DFT results

With r2SCAN, we obtain for tantalum diarsenide [I4/mmm] a Debye temperature from elastic constants of 363.9 K.
Calculations on SrSn [Cmcm] with PBEsol yield a Debye temperature from elastic constants of 215.8 K.
Calculations on Mo2AsB [P-6m2] with r2SCAN yield a Debye temperature from elastic constants of 550.3 K.
When YS (Fm-3m) is measured, the Debye temperature is 387 K (NaCl structure, from elastic constants, from measured elastic constants). With r2SCAN, we obtain for rock-salt yttrium monosulphide [Fm-3m] a Debye temperature from elastic constants of 387.4 K.